amorphous ZrSiO4 network, reaction Si-O + NH3 → Si-NH2 + H-O of one molecule with one Si-O bond, at one 1.67 Å bond of the attacked SiO4 unit, selected for low transition-state energy, the leaving O bound to 1 Si and 2 Zr at 98° and 105° from the bond by PBE0-D3(BJ) on r2SCAN+rVV10 geometries (remark: barely checked against measurements; a learned potential made the glass; other bonds change too; probably about 0.2 eV too low, to judge by coupled cluster on molecules; the search is unsure in glasses with a metal; a higher saddle may lie on the way) => ETS (vs. free gas + empty glass) 0.01 eV
α-cristobalite SiO2(101) with a single-silanol density of 4.9 nm⁻², reaction O-W(NtBu)2(NMe2)* + H → O-W(NtBu)2* + HNMe2 (ligand's removal by a hydrogen atom; following O-H* + W(NtBu)2(NMe2)2 → O-W(NtBu)2(NMe2)* + HNMe2; the grafted W is bonded to one O of the surface), periodic cell with a 1.63 nm² cross section by RPBE//r2SCAN+rVV10 (remark: not checked against measurements) => transition state energy ETS referenced to the non-interacting reactants -0.07 eV, reverse barrier from the adsorbed products 1.25 eV, overall barrier Eb (biggest climb from any state to a downstream state, up to and including desorption) 0.49 eV
borophosphosilicate glass with three B and two P to 14 Si (modelled as Si28B6P4O75), reaction Si-O + CH3OH → Si-OCH3 + H-O of one molecule with one Si-O bond, at one 1.63 Å bond picked for a low transition state, with the attacked Si bonded to 4 O, and the leaving O to 1 P and 1 Si at an angle of 151° to the bond by rev-vdW-DF2 on r2SCAN+rVV10 geometries (remark: barely checked against measurements; the glass is a bond-switching model; probably about 0.2 eV too low, to judge by coupled cluster on molecules) => ETS (vs. free gas + empty glass) 0.32 eV, barrier to reaction from the molecule's energetically most favourable state beside the bond 0.83 eV
β-Si3N4(0001) with 6.0 OH and 6.0 NH per nm², etch step (*N)SiF3 + HF(g) + H2O(g) → *NH + H2O(g) + SiF4(g) (HF breaking the last Si-N back bond, with H2O as the proton's relay; once the site has reacted with 2 HF), 1.50 nm² cell by RPBE//r2SCAN+rVV10 (remark: r2SCAN+rVV10 missed its lab check on barriers; the reference surface relaxed to a lower form; the surface is metastable, as it has a lower form) => transition state energy ETS referenced to the free reactants 1.04 eV, reverse barrier from the adsorbed products 2.23 eV
Ge(111), with one H on each top Ge atom, etch step (*Ge)GeI3 + I(g) → *Ge• + GeI4(g) (I• breaking the last Ge-Ge back bond), 1.25 nm² cell by rev-vdW-DF2//r2SCAN+rVV10 (remark: r2SCAN+rVV10 missed its lab check on barriers; a barrierless path may exist; other bonds change too; semilocal DFT tends to lower or remove radicals' barriers; without the halogen atom's spin-orbit coupling) => apparent activation barrier relative to the separated reactants -0.01 eV
amorphous Hf2Si2O5N2 network, reaction Si-N + HCl → Si-Cl + H-N of one molecule with one Si-N bond, one representative 1.72 Å bond, attacked Si coordinated by 2 O and 2 N, leaving N by 3 Si at 109° and 128° to that bond by r2SCAN on r2SCAN+rVV10 geometries (remark: barely checked against measurements; a learned potential made the glass; other bonds change too; probably about 0.2 eV too low, to judge by coupled cluster on molecules; the search is unsure in glasses with a metal; the attacked bond doesn't fully break) => ETS (vs. free gas + empty glass) 2.45 eV
hydrogenated amorphous silicon carbide (SiC:H) with 42% H (modelled as Si40C44H60), reaction Si-C + CH3OH → Si-OCH3 + H-C of one molecule with one Si-C bond, lowest found in a search over such bonds by PBE0-D3(BJ) on r2SCAN+rVV10 geometries (remark: barely checked against measurements; the glass is a bond-switching model; probably about 0.2 eV too low, to judge by coupled cluster on molecules; the attacked bond doesn't fully break) => ETS (vs. free gas + empty glass) 1.18 eV
amorphous La2Hf2O7, reaction La-O + H2O → La-OH + H-O of one molecule with one La-O bond, lowest found in a search over such bonds by PBE0-D3(BJ) on r2SCAN+rVV10 geometries (remark: barely checked against measurements; a learned potential made the glass; probably about 0.2 eV too low, to judge by coupled cluster on molecules; the search is unsure in glasses with a metal; the attacked bond doesn't fully break; the energy may include a settling of the glass) => ETS (vs. free gas + empty glass) -0.91 eV
amorphous GeSe, reaction Ge-Ge + HF → Ge-F + H-Ge of one molecule with one Ge-Ge bond, mean over 3 typical bonds by r2SCAN+rVV10 (remark: barely checked against measurements; a learned potential made the glass; probably about 0.2 eV too low, to judge by coupled cluster on molecules; many such bonds gave no path) => ETS (vs. free gas + empty glass) 1.45 eV, barrier to reaction from the molecule's energetically most favourable state beside the bond 1.63 eV
amorphous SiOCN with 11% H (modelled as Si40O40N18C10H14), reaction Si-N + H2S → Si-SH + H-N of one molecule with one Si-N bond, at one 1.74 Å bond picked for a low transition state, with the attacked Si bonded to 1 O, 1 N and 2 C, and the leaving N to 1 H and 2 Si at angles of 113° and 121° to the bond by r2SCAN on r2SCAN+rVV10 geometries (remark: barely checked against measurements; the glass is a bond-switching model; probably about 0.2 eV too low, to judge by coupled cluster on molecules; the attacked bond doesn't fully break) => ETS (vs. free gas + empty glass) 0.67 eV, barrier to reaction from the molecule's energetically most favourable state beside the bond 0.77 eV
amorphous Ta3N5 network, reaction Ta-N + CH3OH → Ta-OCH3 + H-N of one molecule with one Ta-N bond, one 2.11 Å bond, chosen for its low-lying saddle point, between the attacked Ta (bonded to 6 N) and the leaving N (bonded to 4 Ta, at 95°, 119° and 148° to the bond) by rev-vdW-DF2 on r2SCAN+rVV10 geometries (remark: barely checked against measurements; a learned potential made the glass; other bonds change too; probably about 0.2 eV too low, to judge by coupled cluster on molecules; the search is unsure in glasses with a metal; the attacked bond doesn't fully break) => ETS (vs. free gas + empty glass) 1.30 eV, barrier to reaction from the molecule's energetically most favourable state beside the bond 0.56 eV
porous OSG low-k dielectric (SiCOH) with Si:CH3 = 3:2 (represented by Si27C18O45H54), reaction Si-O + H2S → Si-SH + H-O of one molecule with one Si-O bond, scissile bond 1.63 Å, one site picked for low product energy, Si reaction center bound to 3 O and 1 C, departing O bound to 2 Si at 151° from the scissile bond by r2SCAN on r2SCAN+rVV10 geometries (remark: barely checked against measurements; the glass is a bond-switching model; probably about 0.2 eV too low, to judge by coupled cluster on molecules) => ETS (vs. free gas + empty glass) 1.76 eV, barrier to reaction from the molecule's energetically most favourable state beside the bond 1.95 eV
amorphous InGaZnO4 network, reaction Zn-O + NH3 → Zn-NH2 + H-O of one molecule with one Zn-O bond, one representative 1.97 Å bond forming angles of 92°, 115° and 139° at O, with 5 O ligands on the attacked Zn and 1 Zn and 3 In on the leaving O by r2SCAN on r2SCAN+rVV10 geometries (remark: barely checked against measurements; a learned potential made the glass; other bonds change too; probably about 0.2 eV too low, to judge by coupled cluster on molecules; the search is unsure in glasses with a metal; the attacked bond doesn't fully break) => ETS (vs. free gas + empty glass) 2.08 eV
amorphous La2O3 network, reaction La-O + NH3 → La-NH2 + H-O of one molecule with one La-O bond, one typical site: 2.46 Å bond, attacked La with 7 O neighbors, leaving O with 4 La neighbors, angles to the bond 104°, 106° and 135° by r2SCAN+rVV10 (remark: barely checked against measurements; a learned potential made the glass; other bonds change too; probably about 0.2 eV too low, to judge by coupled cluster on molecules; the search is unsure in glasses with a metal; the attacked bond doesn't fully break; includes a lasting rearrangement of the glass) => ETS (vs. free gas + empty glass) 0.71 eV
Si30B8O72 glass (a borosilicate with cation ratio B:Si = 4:15), reaction Si-O + H2 → Si-H + H-O of one molecule with one Si-O bond, at one 1.63 Å bond picked for a low transition state and for a low product, with the attacked Si bonded to 4 O, and the leaving O to 1 B and 1 Si at an angle of 137° to the bond by PBE0-D3(BJ) on r2SCAN+rVV10 geometries (remark: barely checked against measurements; the glass is a bond-switching model; probably about 0.2 eV too low, to judge by coupled cluster on molecules) => ETS (vs. free gas + empty glass) 2.08 eV, barrier to reaction from the molecule's energetically most favourable state beside the bond 2.02 eV
SiOₓ (amorphous, x = 1.5, cell formula Si44O66), reaction Si-O + HCl → Si-Cl + H-O of one molecule with one Si-O bond, at one Si–O bond (1.66 Å) chosen for its low-lying transition state, where the attacked Si has 2 O and 2 Si neighbors and the leaving O has 2 Si neighbors and a bond angle of 145° by PBE0-D3(BJ) on r2SCAN+rVV10 geometries (remark: barely checked against measurements; the glass is a bond-switching model; probably about 0.2 eV too low, to judge by coupled cluster on molecules) => ETS (vs. free gas + empty glass) 0.23 eV, barrier to reaction from the molecule's energetically most favourable state beside the bond 0.62 eV